C (Fd-3m), ordered alloy with N on 1 of 16 C sites, neutral C15N cell of symmetry R3m, in shear on (111) along [11-2], other stresses relaxed
functional: r²SCAN
remark: the cell distorts with no load, and only one orientation of that was followed
magnetic moment (per 16-atom cell, at 8.8% shear strain): 0.61 μB
magnetic moment (per 16-atom cell, at 9.6% shear strain): 0.00 μB

cobalt (P63/mmc), in compression along [10-10], other stresses relaxed
functional: GGA-PBEsol
magnetic moment (per 2-atom cell, at 0% compressive strain): 3.14 μB
magnetic moment (per 2-atom cell, at 0.8% compressive strain): 3.14 μB
magnetic moment (per 2-atom cell, at 2% compressive strain): 3.14 μB
magnetic moment (per 2-atom cell, at 4% compressive strain): 3.14 μB
magnetic moment (per 2-atom cell, at 6% compressive strain): 3.16 μB
magnetic moment (per 2-atom cell, at 8% compressive strain): 3.19 μB

nickel (Fm-3m), in shear on (001) along [100], other stresses relaxed
functional: GGA-PBEsol
magnetic moment (per 1-atom cell, at 0% shear strain): 0.62 μB
magnetic moment (per 1-atom cell, at 1.4% shear strain): 0.62 μB
magnetic moment (per 1-atom cell, at 3.5% shear strain): 0.62 μB
magnetic moment (per 1-atom cell, at 7% shear strain): 0.62 μB
magnetic moment (per 1-atom cell, at 10.5% shear strain): 0.62 μB
magnetic moment (per 1-atom cell, at 12.2% shear strain): 0.62 μB

aluminum nitride (P63mc), ordered alloy formed by replacing 1 out of every 8 Al atoms with Cd, wurtzite structure, neutral Al7CdN8 cell of symmetry P3m1, in tension along [0001], other stresses relaxed
functional: r²SCAN
magnetic moment (per 16-atom cell, at 0% tensile strain): 1 μB
magnetic moment (per 16-atom cell, at 1% tensile strain): 1 μB
magnetic moment (per 16-atom cell, at 2.5% tensile strain): 1 μB
magnetic moment (per 16-atom cell, at 5% tensile strain): 1 μB
magnetic moment (per 16-atom cell, at 7.5% tensile strain): 1 μB
magnetic moment (per 16-atom cell, at 10% tensile strain): 1 μB